Calculated properties

With harmonic transition-state theory on RPBE//rev-vdW-DF2, we obtain for the reaction Ru(acac)2(CO)2* → Ru(acac)(CO)2* + acac* on Ru(10-15) precovered with 4.1 CH3 per nm² (1.69 nm² cell, acac: acetylacetonate) (remark: any barrier to entering the layer is left out; DFT didn't follow the whole path; may be too fast, as any rise to the separated fragments isn't counted) a log10 of the reactive sticking coefficient at 300 °C, neglecting site blocking by the layer of -33.9. Calculations on CH3OH* → CH2OH* + H* on Ir(211) already carrying 12.8 × 10¹⁴ F adatoms/cm² (surface cell area 1.09 nm²) with harmonic transition-state theory on r²SCAN+rVV10//rev-vdW-DF2 (remark: the same calculation in rev-vdW-DF2 missed its lab check on clean surfaces' barriers; any barrier to entering the layer is left out) yield a log10 of the reactive sticking coefficient at 300 °C, neglecting site blocking by the layer of 0.0. With harmonic transition-state theory on rev-vdW-DF2, we obtain for *HCOOH → *CHOH + *O on C6H6*-precovered Mo(110), 1.7 C6H6* nm⁻² (surface cell area 1.75 nm²) (remark: this method missed its lab check on clean surfaces' barriers; the barrier may be too high, as the path starts above the reactants' lowest state; any barrier to entering the layer is left out) a log10 of the reactive sticking coefficient at 300 °C, neglecting site blocking by the layer of 0.0. Calculations on the reaction CH3OH* → CH2OH* + H* on Rh(211) precovered with 1.7 (Cp) per nm² (1.78 nm² cell) with harmonic transition-state theory on optB88-vdW//rev-vdW-DF2 (remark: the same calculation in rev-vdW-DF2 missed its lab check on clean surfaces' barriers; the search may have missed a lower arrangement of the layer; any barrier to entering the layer is left out) yield a log10 of the reactive sticking coefficient at 300 °C, neglecting site blocking by the layer of -2.1.